DFT results

| Crystal | Space group | Theory | Remark | Mixing energy relative to SrO and PbO in the Fm-3m structure [meV atom⁻¹] |
|---|---|---|---|---|
| cubic SrPb3O4 | Pm-3m | RPA@r²SCAN | doubtful: the cell and its end members may not have kept one structure | -29.85 |
| tetragonal SrPbO2 | P4/mmm | WC | doubtful: it includes the strain energy of another functional's geometry | -45.99 |